First-principles data

- Ga7P4AsSb2 [Cm], neutral Ga vacancy (VGa) (site 2 of 7), 28-atom cell, chemical potentials of the pure elements: BLYP (remark: doubtful: it includes the strain energy of another functional's geometry) E_f 2.85 eV
- InGa2AlAs4 [I-4], neutral In interstitial, 40-atom cell, from the pure elements: r2SCAN+D3(BJ) E_f 4.26 eV